Computed values

At the WC level, KAsZr2O6 in Amm2 (at 6 GPa) shows a CBM effective mass of 0.94 m0. According to DFT (r2SCAN), Zn7S5SeTe in R3m has a CBM effective mass of 0.18 m0. At the vdW-DF2 level, orthorhombic BaLaCuS₂Se in Cmcm, orthorhombic shows a CBM effective mass of 0.79 m0. At the DFT (PBEsol) level, β-NaFeO2-type MgSiN₂ shows a CBM effective mass of 0.35 m0. At the DFT (r2SCAN) level, orthorhombic tungsten molybdenum oxide W₃MoO₁₂ in Pmmm, orthorhombic (under biaxial strain of -1.6% in the (010) plane) (remark: doubtful) shows a CBM effective mass of 0.26 m0. At the rev-vdW-DF2 level, triclinic C₅H₁₃N₃O₃ in P1̄, triclinic (under biaxial strain of -1% in the (001) plane) (remark: doubtful) shows a CBM effective mass of 6.36 m0. According to DFT (PBEsol), monoclinic KAsH₄ in C2, monoclinic has a CBM effective mass of 0.52 m0. According to PBEsol+D3(BJ), rhombohedral CH₆BF₄N₃ in R3m, rhombohedral has a CBM effective mass of 2.28 m0. According to GLLB-SC, Pb2Mg2SSe3 in P4mm has a CBM effective mass of 0.44 m0. According to HSE06+D3, triclinic C₂₀H₁₆Br₂ in P1̄, triclinic (under biaxial strain of +1.5% in the (001) plane) has a CBM effective mass of 1.82 m0. According to optPBE-vdW, Pt2ZrTeSe5 in Cm (remark: doubtful) has a CBM effective mass of 0.59 m0. According to r²SCAN+D3(BJ), triclinic C₁₀H₆Se₂ in P1̄, triclinic (at 1.5 GPa) has a CBM effective mass of 1.17 m0. According to HSEsol, triclinic C₁₀H₈Br₂F₂N₂Pd in P1̄, triclinic (at 0.5 GPa) (remark: doubtful) has a CBM effective mass of 1.66 m0. At the r²SCAN+D3(BJ) level, ZrSnS2Se2 in P-3m1 shows a CBM effective mass of 0.55 m0. According to DFT-LDA, Mg4S2SeTe in I-42m has a CBM effective mass of 0.23 m0. At the HISS level, 1T-Sc2CCl2 in P-3m1 shows a CBM effective mass of 0.56 m0. According to DFT-LDA, monoclinic C₂H₁₂B₂N₂ in P2₁/c, monoclinic (remark: doubtful) has a CBM effective mass of 1.55 m0. At the optB88-vdW level, orthorhombic CS₂ in Pbcn, orthorhombic (at 1 GPa) (remark: doubtful) shows a CBM effective mass of 1.16 m0. At the mBJ level, trigonal magnesium mercury zinc sulfide Mg₂Hg₃ZnS₆ in P3m1, trigonal (at 0.5 GPa) shows a CBM effective mass of 0.24 m0. At the DFT (PBEsol) level, hexagonal lithium strontium silver phosphide LiSr₂AgP₂ in P6̄m2, hexagonal shows a CBM effective mass of 0.40 m0. At the r²SCAN+D3(BJ) level, rhombohedral CuAg₂PCl₆ in R3, rhombohedral (remark: doubtful) shows a CBM effective mass of 0.88 m0. According to DFT-LDA, tetragonal rubidium potassium copper carbide RbKCu₂C₄ in P4̄m2, tetragonal (at 4 GPa) has a CBM effective mass of 0.32 m0. At the DFT (r2SCAN) level, tetragonal Cs₂TiClBr₅ in I4mm, tetragonal (remark: doubtful) shows a CBM effective mass of 2.34 m0. According to HSE06+D3(BJ), tetragonal Y₂OS₂ in P4/nmm, tetragonal has a CBM effective mass of 0.36 m0. At the PBEsol+D3(BJ) level, hexagonal Al₂TeSe in P6̄m2, hexagonal shows a CBM effective mass of 0.52 m0. According to DFT (r2SCAN), tetragonal gallium aluminum antimonide Ga₅Al₂Sb₇ in I4̄m2, tetragonal (-2.4% strain applied along the [001] axis) has a CBM effective mass of 0.06 m0. At the r²SCAN+D3(BJ) level, BSe in R-3m (at 2 GPa) shows a CBM effective mass of 0.33 m0. At the PBEsol+D3 level, monoclinic C₅H₅NO₃S in P2₁/c, monoclinic (at 3 GPa) shows a CBM effective mass of 1.88 m0. At the HLE16 level, rhombohedral CdB₂GeO₆ in R3̄, rhombohedral shows a CBM effective mass of 0.60 m0. At the rev-vdW-DF2 level, orthorhombic GeAsSe in Pnna, orthorhombic (under biaxial strain of +1.5% in the (001) plane) shows a CBM effective mass of 0.29 m0. At the DFT (r2SCAN) level, Fr2AsOF5 in I4mm (at 4.5 GPa) shows a CBM effective mass of 0.69 m0. At the hybrid DFT (HSE06) level, tetragonal Mg₂SnSiN₄ in I4̄2m, tetragonal (at 4.5 GPa) shows a CBM effective mass of 0.27 m0.